{"compound": "B2NAs", "space_group": "P-6m2, no. 187", "method": "rev-vdW-DF2", "lattice constant a [Å]": 3.055, "density [g/cm³]": 3.416, "mean distance to the nearest neighbour [Å]": 1.764}
{"compound": "PtCdC2", "space_group": "P4/nmm, no. 129", "system": "at 10 GPa", "method": "PBE", "lattice constant a [Å]": 3.848, "lattice constant c [Å]": 6.954, "density [g/cm³]": 10.69, "mean distance to the nearest neighbour [Å]": 1.759, "shortest distance from Cd to its first shell of neighbours [Å]": 2.169, "longest distance from Cd to its first shell of neighbours [Å]": 2.169}